PbSe, sheet by PW91 → minimum optical phonon frequency ω_min at the Γ point (imaginary modes negative) 36.38 cm-1